- Heusler ScPd2In, (110) surface plane, 9.2 Å film: r²SCAN+SOC calculated band gap 0.00 eV